When CaMg5Y4 [P4/mmm] is calculated with PET-OMAD-S (machine-learned potential), the elastic constant C44 is 35.81 GPa, the Poisson's ratio (Hill average) is 0.274, the longitudinal speed of sound in a polycrystal is 4.470 km/s, the transverse speed of sound in a polycrystal is 2.495 km/s and the elastic Debye temperature is 275.1 K.